At the HSE06 ΔSCF on r²SCAN geometries level, a Zn atom (neighbours O at 1.91, 1.97 and 2.03 Å; H at 1.66 Å; nearest metal Zn at 2.83 Å; 1.66 Å from the defect) at an O vacancy holding one H (charge +1; as H on metal; the missing O was bonded to 4 Zn; nearest metals Zn at 1.7 Å, Zn at 1.9 Å, Zn at 2.1 Å, Zn at 2.4 Å and Zn at 3.4 Å) in amorphous GaZnO_x (Ga/Zn = 1/2) (remark: not checked against measurements; a learned potential made the glass; without the cell's charged background, about 0.2 eV higher per unit of positive charge) shows a Zn 2p core-level shift (CLS) from the mean Zn binding energy in the pristine film of 0.55 eV. According to DD-PBE0 on HSE06 geometries, La on Hf's site next to W on Hf's site in monoclinic HfO2 (space group P21/c) (charge -1, spin 1, about C1 symmetry, nucleus: Hf with 7 O at 2.05 to 2.26 Å, 3.4 Å from the atom with the most spin) (remark: hardly checked against measurements for such a metal; the isotropic part lacks core polarization) has an A_iso(¹⁷⁷Hf) of 6.82 MHz and a ¹⁷⁷Hf dipolar HFC A_dip (A∥ = A_iso + 2A_dip) of -0.21 MHz. At the LAK on r²SCAN geometries level, InGaZnO4 (R3m) with Mn on 11.1% of the In sites (1.4×10²¹ cm⁻³) (crystal with Ga and Zn in separate layers, periodic array of neutral dopants, at the undoped r2SCAN lattice, no spin-orbit coupling) (remark: not checked against measurements) shows a shift of the valence band maximum on doping, referenced to the host atomic cores of -0.001 eV, a VBM spectral weight of 97 %, a projection of the VBM state onto Mn of 0.2 %, a valence-band-edge spin splitting ΔEv (minority − majority) of -0.001 eV, an energy shift of the bottom of the conduction band on doping, with the cores of the host atoms lined up of 0.082 eV and an unfolded weight at the conduction band edge Ec of 99 %. At the r2SCAN level, the 96 O atoms in amorphous InZnO_x (In/Zn = 2/1) (quenched, defect-free, sample ID 7) (remark: not checked against measurements; a learned potential made the glass) shows a mean O 1s core-level binding-energy shift in the initial-state approximation for the 5 sites coordinated by 2 In and 1 Zn, referenced to the mean of all O sites of -0.02 eV, a mean O 1s core-level binding-energy shift in the initial-state approximation for the 26 sites coordinated by 2 In and 2 Zn, referenced to the mean of all O sites of 0.04 eV, a mean initial-state 1s binding energy of the 13 O atoms bound to 3 In minus that of all O atoms of -0.19 eV, a mean O 1s core-level binding-energy shift in the initial-state approximation for the 29 sites coordinated by 3 In and 1 Zn, referenced to the mean of all O sites of -0.02 eV, a mean initial-state 1s binding energy of the 16 O atoms bound to 4 In minus that of all O atoms of 0.15 eV and a mean O 1s core-level binding-energy shift in the initial-state approximation for the 5 sites coordinated by 1 In and 3 Zn, referenced to the mean of all O sites of 0.01 eV. At the r2SCAN level, the silicon–carbon complex (Si_Al–C_O) in corundum (alumina) (charge 0, C1 symmetry, local vibrational mode: the only one, mainly a stretch of Si-C) shows a proportion of the vibrational mode's kinetic energy localised on the carbon of the defect of 0.78, a proportion of the vibrational mode's kinetic energy localised on the silicon of the defect of 0.13, a mode kinetic energy fraction on Al at 1.92 Å from the defect's C of 0.02 and an angle between the c axis and the displacement of the defect C atom of 54 °. According to optB88-vdW//rev-vdW-DF2, the reaction COH* → OH* + C* on Al/Cu-terminated η2-CuAl(001) (axes b < c < a) (remark: not checked against measurements) has a reaction energy with each species adsorbed separately of -1.69 eV. At the r2SCAN level, an ordered alloy with Au on 1 of 16 Mo sites in Mo (space group Im-3m) (neutral Mo15Au cell of symmetry Pm-3m, in tension along [100], other stresses relaxed) shows a strain energy at 12.5% tensile strain of 167.4 meV atom⁻¹ and a strain energy at 15% tensile strain of 214.8 meV atom⁻¹. At the HSE06 level, a substitutional platinum impurity (Pt_Ge) in germanium-I (at the measured lattice, charge +1, spin 1/2, about C3v symmetry, nucleus: Ge with 4 Ge at 2.45 Å, 6.14 Å from the atom with the most spin, mean of 3 alike) (remark: sensitive to the k-mesh; rough, as it's sensitive to the k-mesh; the isotropic part lacks core polarization) shows a ⁷³Ge A-tensor principal component with the smallest absolute value of -14.0 MHz, a germanium-73 hyperfine tensor eigenvalue with the middle absolute value of -14.3 MHz and a ⁷³Ge A-tensor eigenvalue of largest magnitude of -18.2 MHz. At the TASK on r²SCAN geometries level, heavily beryllium-doped GaP (F-43m, 1.5×10²¹ dopant atoms/cm³ on 6.25% of the gallium sites) (regularly spaced neutral dopants, constrained to the pristine r2SCAN cell, no SO coupling) (remark: the same calculation in HSE06 missed its lab check) shows a free-hole optical mass m_opt of 0.470 m_e and a ħω_p of 2.13 eV. According to ωB97M-V/SMD//B3LYP-D4, the aqueous reaction of water with the SiGe model cluster Ge(SiH₃)(OH)F-SiH₃ that breaks the Ge–Si bond (neat H₂O, associative path, 3 added explicit H₂O) (remark: this method missed its lab check) has a relative electronic energy of the pre-reactive complex (separated reactants set to zero) of -33.5 kJ/mol, an electronic energy of TS1 (Ge–O bond formation and 2 H transfers) relative to the separated reactants of 20.2 kJ/mol, a first-intermediate (adduct) electronic energy relative to the free reactants of 13.7 kJ/mol, an electronic energy of the second transition state (Ge–Si bond breaking) with respect to the isolated reactants of 111.1 kJ/mol, an electronic energy of IM2 (bond cleaved, new group attached to the centre) with respect to the isolated reactants of 109.2 kJ/mol and a ΔE‡ of TS3 for 2 H transfers, measured from the separated reactants of 119.8 kJ/mol. According to HSE06+D3(BJ)//r²SCAN+rVV10, the Co_2 cluster on α-cristobalite SiO₂(101) (4.9 Si-H/nm²) (without surface reaction) (remark: the same calculation in r2SCAN+rVV10 missed its lab check; rests on an intact structure that is metastable against reacting with the surface; the flat form may be barely stable, or a saddle) has a heaped or upright minus flat-lying energy difference of 0.16 eV. At the r²SCAN+rVV10//rev-vdW-DF2 level, atomic O on MeCp-precovered (1.9 nm⁻²) Ru(0001) (cell cross-section 1.59 nm^2) (remark: the same calculation in rev-vdW-DF2 missed its lab check on clean surfaces; the clean surface's cell may differ in width) shows a ΔE_ads relative to the clean surface (positive = weaker adsorption) of 0.05 eV. According to HSE06, a carbon interstitial defect (Cᵢ) in baddeleyite (zirconia) (spin-polarized, total moment 1 μB at charge state -3 and 0 μB at charge state -4, not the lowest-energy structure but a metastable one at charge state -3) (remark: one charge is never the lowest (negative U); the same atoms are lower as another defect; the host also self-traps holes; such barriers missed their lab check, and real ones can be far lower) has an Eb (Marcus), hole capture, q = -4 of 0.86 eV. According to PBEsol, the band of the scissor of BH2 bonded to two Si (one mode per cell) at the reacting site after the step BH3(g) → BH2* + H* (at neighbouring atoms of two dimers in one row (bare Si and bare Si)) on Si(001)-(2×1):H surface (termination intact outside the sites involved) (supercell cross-section 2.4 nm²) (remark: not checked against measurements; the product may have lower forms; rough, from few k-points) has an absolute IR intensity A per cell (E ∥ surface, both directions summed) of 110 km/mol. At the LAK on r²SCAN geometries level, a Zn atom (bonded to 4 O; 2.56 Å from the defect) at interstitial H (charge -1; as a hydroxyl; nearest metals Zn at 2.6 Å, Zn at 2.6 Å, In at 2.7 Å, In at 2.7 Å and Zn at 3.0 Å) in amorphous InZnO_x (In/Zn = 1/1) (remark: such values missed their lab check; a learned potential made the glass; it may ionize in a larger cell; metals trap two of the electrons, and in HSE06 such forms are almost never as stable as charge +1; includes a lasting rearrangement of the glass; the sign means little, as η is near 1) shows a ⁶⁷Zn quadrupole coupling C_Q (eQV_zz/h) of 33.0 MHz. According to r2SCAN, cadmium telluride (space group F4̄3m, No. 216) (under hydrostatic tension) has a lowest phonon frequency at 8% mean linear strain (small-supercell wavevectors, translational modes excluded, negative if imaginary) of 1.13 THz and a lowest phonon frequency at 10% mean linear strain (small-supercell wavevectors, translational modes excluded, negative if imaginary) of 0.80 THz. According to HSE06 on r²SCAN geometries, a Ga atom (bonded to 4 O; 3.94 Å from the defect) at an O vacancy (charge +2; the missing O was bonded to 3 Ga; nearest metals Ga at 1.9 Å, Ga at 2.2 Å, Ga at 2.3 Å, Ga at 3.0 Å and Ga at 3.5 Å) in amorphous Ga-Zn oxide (Ga:Zn = 5:1) (remark: such values missed their lab check; a learned potential made the glass; the sign means little, as η is near 1) has a ⁷¹Ga quadrupole coupling constant (C_Q) of -17.2 MHz. At the HSE06-D3(BJ) on r²SCAN+rVV10 geometries level, a bilayer of SnSSe (S-Sn-Se from the bottom) on GaSe in AbbA AcB stacking (sites lettered from the bottom, anions in capitals, strained to a common lattice) (remark: not checked against measurements; sensitive to the layer spacing, which this method didn't relax) shows a total energy minus that of the AbbA BaC structure of 112.58 meV per unit cell. At the ωB97M-V/SMD//B3LYP-D4 level, the third intermediate in the aqueous cleavage of the Si-N bond of Si(NH2)2(OH)-NHSiH3 (a cluster model of silicon nitride) by H3PO4 (2 further explicit waters, etchant at 1 mol/L, associative path; at this point: adduct) shows a Wiberg bond order (WBO) of the silicon–nitrogen bond to the leaving group of 0.47, an intrinsic atomic orbital partial charge on the central silicon atom of 1.76 e and an IAO charge q(N) of the leaving atom of -0.94 e. At the CCSD(T)//ωB97X-D3(BJ) level, the gas-phase dissociation BCl3(thf) → BCl2(thf) + Cl (thf: tetrahydrofuran) (remark: not checked against measurements) shows an energy required to break the bond at T = 0 K of 5.00 eV. According to HSE06 on r²SCAN geometries, interstitial Ni at the In core of the 90° Shockley partial in InP (space group F-43m) (Burgers vector 1/6⟨112⟩, line along ⟨110⟩, glide plane (111), core structure: glide set, with the double-period reconstruction, one defect per 16.7 Å of line) (remark: the same calculation in r2SCAN missed its lab check in Si; the clean core has a lower form, which was corrected for; includes the potential of a charged line, which depends on the cell) has a binding energy to the dislocation in charge state +1 (positive = attractive) of 0.99 eV. According to DLPNO-CCSD(T)/CBS//B3LYP-D4 plus ωB97M-V/SMD solvation, the aqueous reaction of water with the SiO₂ model cluster Si(OH)₂F-OSi(OH)₃ that breaks the Si–O bond (1 additional explicit water molecule(s), neat water, associative pathway) (remark: this method missed its lab check; in ωB97M-V/SMD it lies below a neighboring minimum, so is no barrier from that side) has a Gibbs free energy change from the isolated reactants to transition state 3 (silicon–oxygen bond scission) at 25 °C of 59.8 kJ/mol. At the binary-encounter-Bethe (BEB) theory on G0W0 levels//ωB97X-D3(BJ) level, gaseous SbEt3 (name: triethylantimony) (remark: not checked against measurements) shows a total cross section for ionization by electron impact at 70 eV of 23.8 Å², a total cross section for ionization by electron impact at 100 eV of 22.6 Å², a total cross section for ionization by electron impact at 200 eV of 17.3 Å², a total cross section for ionization by electron impact at 500 eV of 9.88 Å² and a total cross section for ionization by electron impact at 1000 eV of 5.92 Å². According to r2SCAN, an In atom (bonded to 5 O at 2.11 to 2.32 Å) in amorphous multicomponent oxide with In, Ga and Zn cations in a mole ratio of 2:1:3 (quenched, defect-free, sample ID 6) (remark: such values missed their lab check, which had only other elements; a learned potential made the glass) has a ¹¹⁵In quadrupolar coupling constant C_Q of 196 MHz and a quadrupole asymmetry parameter η of 0.84.